amorphous indium gallium oxide with an atomic In:Ga ratio of 1:1, In atom (neighbours O at 2.07, 2.07, 2.10 and 2.19 Å; H at 1.90 Å; nearest metal Ga at 3.29 Å; 1.9 Å from the defect) at an O vacancy holding two H (charge 0; as two H on metals; the missing O was bonded to 3 In and 1 Ga; nearest metals In at 1.9 Å, In at 2.1 Å, Ga at 2.4 Å, In at 2.5 Å and In at 3.9 Å) by r2SCAN meta-GGA (remark: not checked against measurements; a learned potential made the glass; with the core hole its sign may differ) -> In 1s BE shift (initial state only) vs. mean In BE of the defect-free film 0.26 eV, initial-state In 1s core-level binding energy shift relative to the same atom in the defect-free structure 0.17 eV
amorphous indium gallium oxide with an atomic In:Ga ratio of 2:1, In atom (bonded to 6 O; 2.78 Å from the defect) at interstitial H (charge +1; as a hydroxyl; nearest metals Ga at 2.4 Å, Ga at 2.4 Å, Ga at 2.4 Å, In at 2.8 Å and In at 2.9 Å) by r2SCAN meta-GGA (remark: not checked against measurements; a learned potential made the glass; without the cell's charged background, about 0.2 eV higher per unit of positive charge; with the core hole its sign may differ) -> In 1s BE shift (initial state only) vs. mean In BE of the defect-free film 0.34 eV, initial-state In 1s core-level binding energy shift relative to the same atom in the defect-free structure 0.28 eV
amorphous indium gallium zinc oxide with an atomic ratio of In:Ga:Zn = 3:1:1, In atom (bonded to 4 O and 1 H; to 5 O without the defect; 1.86 Å from the defect) at interstitial H (charge -1; as H on metal; nearest metals In at 1.8 Å, In at 1.9 Å, In at 3.1 Å, In at 3.3 Å and Ga at 3.4 Å) by r2SCAN meta-GGA (remark: not checked against measurements; a learned potential made the glass; usually not the lowest form at this charge; without the cell's charged background, about 0.2 eV higher per unit of positive charge; with the core hole its sign may differ) -> In 1s BE shift (initial state only) vs. mean In BE of the defect-free film 0.11 eV, initial-state In 1s core-level binding energy shift relative to the same atom in the defect-free structure 0.24 eV
amorphous indium gallium oxide with an atomic In:Ga ratio of 1:2, In atom (bonded to 6 O; 3.10 Å from the defect) at interstitial H (charge -1; as H on metal; nearest metals In at 1.8 Å, Ga at 2.3 Å, Ga at 2.5 Å, In at 3.0 Å and In at 3.1 Å) by r2SCAN meta-GGA (remark: not checked against measurements; a learned potential made the glass; usually not the lowest form at this charge; without the cell's charged background, about 0.2 eV higher per unit of positive charge; with the core hole its sign may differ) -> In 1s BE shift (initial state only) vs. mean In BE of the defect-free film -0.19 eV, initial-state In 1s core-level binding energy shift relative to the same atom in the defect-free structure 0.01 eV
amorphous indium gallium zinc oxide with an atomic ratio of In:Ga:Zn = 2:3:1, In atom (bonded to 5 O; 3.16 Å from the defect) at an O vacancy holding one H (charge +1; as H on metal; the missing O was bonded to 1 In, 1 Ga and 1 Zn; nearest metals In at 1.7 Å, Zn at 2.1 Å, Ga at 2.4 Å, In at 3.2 Å and In at 3.4 Å) by r2SCAN meta-GGA (remark: not checked against measurements; a learned potential made the glass; includes a lasting rearrangement of the glass; without the cell's charged background, about 0.2 eV higher per unit of positive charge; with the core hole its sign may differ) -> In 1s BE shift (initial state only) vs. mean In BE of the defect-free film 0.00 eV, initial-state In 1s core-level binding energy shift relative to the same atom in the defect-free structure -0.12 eV